Computed values

| Crystal | Symmetry | System | Theory | Volume [Å³/atom] |
|---|---|---|---|---|
| orthorhombic La₂PtSn₃ | Imm2 | - | GGA-PBEsol | 27.3 |
| tetragonal ordered Sn₀.₅Ge₀.₅S₂ | I4̄ | biaxially strained by +3% in the (100) plane | HSE | 28.4 |
| tetragonal ordered GaSb₀.₄As₀.₆ | I4̄m2 | - | GGA-PBEsol | 24.9 |
| orthorhombic ordered In₀.₆Ga₀.₂Al₀.₂Sb | Imm2 | - | PET-OMAD-S (machine-learned potential) | 32.2 |